Simulation summary

[r2SCAN+rVV10] BaSr2Cu (Cmcm): density = 3.65 g/cm³
[r2SCAN] orthorhombic LiEr₂(SO₄)₂F₃ (#60): density = 5.26 g/cm³
[r2SCAN+U] monoclinic Cu₃Ni₄NbO₁₂ (#8): density = 6.32 g/cm³
[r2SCAN+U] orthorhombic Ag₃MnF₈ (#21) (remark: elastically unstable): density = 4.40 g/cm³
[r2SCAN] tetragonal Cr₂NiPt₉ (#123): density = 18.1 g/cm³
[r2SCAN+rVV10] monoclinic KNF₅ (#12): density = 2.30 g/cm³
[r2SCAN] hexagonal MgFeAl₉ (#194) (remark: elastically unstable): density = 2.84 g/cm³
[r2SCAN] La3Zn2Ga4 (C2/m): density = 6.40 g/cm³